amorphous InGaZnO4 of low density (5.24 g/cm³), O atom (of a hydroxyl; neighbours In at 2.18 Å (which has 3 O), In at 2.38 Å (6 O), In at 2.42 Å (5 O); H at 0.969 Å; 0.97 Å from the defect) at interstitial H (charge -1; as a hydroxyl; nearest metals Ga at 2.6 Å, In at 2.7 Å, In at 2.7 Å, In at 2.9 Å and Zn at 3.0 Å) by HSE06 ΔSCF on r2SCAN geometries (remark: a learned potential made the glass; metals trap two of the electrons, and in HSE06 such forms are almost never as stable as charge +1; includes a lasting rearrangement of the glass; without the cell's charged background, about 0.2 eV higher per unit of positive charge) => oxygen 1s core-level binding energy minus its mean value in the film without defects 0.95 eV
homogeneous gas reaction OsO₄ + H₂ → OsH(O)₃(OH) (addition route) by transition-state theory with Eckart tunneling on ωB97M-V//ωB97X-D3(BJ) (remark: not checked against measurements; may be far slower at low pressure) => log10 of the reaction efficiency k/k_coll at 100 °C in the high-pressure limit -32.5, log10 of the reaction efficiency k/k_coll at 200 °C in the high-pressure limit -27.1, log10 of the reaction efficiency k/k_coll at 300 °C in the high-pressure limit -23.1, log10 of the reaction efficiency k/k_coll at 400 °C in the high-pressure limit -20.1
non-crystalline NiSi₂, quenched from the melt by r2SCAN on PBEsol geometries (remark: a learned potential made the glass) => estimated proportion of the projected density of states (PDOS) at EF due to Ni 67 %, estimated proportion of the projected density of states (PDOS) at EF due to Si 33 %
gas-phase reaction GaCpCl2 → GaCl2 + Cp by a collision-limit estimate on PBE0-D3(BJ) (remark: not checked against measurements) => log10 of the upper-bound first-order rate constant (s⁻¹) in the high-pressure limit at 200 °C -8.2, log10 of the upper-bound first-order rate constant (s⁻¹) in the high-pressure limit at 300 °C -3.4, log10 of the upper-bound first-order rate constant (s⁻¹) in the high-pressure limit at 400 °C 0.0
gaseous MoMeCl5⁻, doublet, anion of: pentachloro(methyl)molybdenum by ωB97X-D3(BJ) => lowest integrated spin density on a single Cl atom (Hirshfeld partitioning) -0.02, highest Cl Hirshfeld spin population 0.05
reaction AlH3(N(CH3)3)* → AlH3* + N(CH3)3* on Al/Ni-terminated NiAl(110) precovered with 22.4 Ni per nm², cell cross-section 0.94 nm^2 by harmonic transition-state theory on optB88-vdW//rev-vdW-DF2 (remark: the same calculation in rev-vdW-DF2 missed its lab check on clean surfaces' barriers; a bond is so stretched that an adsorbate may be little more than its pieces; an adsorbed state may be short-lived; it may split as it lands; the barrier may be far too high, as the path may not begin at the reactant's lowest pose; only an estimate, as no saddle converged; may be too fast, as any rise to the separated fragments isn't counted) => log10 of the rate constant of the forward reaction in s⁻¹ at 200 °C 3.0, log10 of the rate constant of the forward reaction in s⁻¹ at 300 °C 4.8, log10 of the rate constant of the forward reaction in s⁻¹ at 400 °C 6.0
amorphous In-Ga-Zn oxide (In:Ga:Zn = 5:1:6), O atom (bonded to 2 In and 2 Zn at 1.98 to 2.27 Å), defect-free, quenched sample 4 by LAK on r2SCAN geometries (remark: such values missed their lab check; a learned potential made the glass) => ¹⁷O quadrupole coupling constant (C_Q) 2.28 MHz
NHNH(ads) on O-precovered Ru(0001) with an O areal density of 11.8 × 10^14 cm⁻², cell cross-section 1.02 nm^2 by r2SCAN+rVV10//rev-vdW-DF2 (remark: the same calculation in rev-vdW-DF2 missed its lab check on clean surfaces) => adsorption energy, with more negative values meaning stronger binding -1.70 eV, change in E_ads with respect to the pristine surface (positive = less strongly bound) 1.17 eV